compound  system  theory  harmonic frequency of the highest-energy normal mode [cm-1]
aqueous C2H3N3  singlet, protonated at ring N; ligand, in any protonation state: 1,2,3-triazole  B3LYP-D4/C-PCM with no outer waters  3581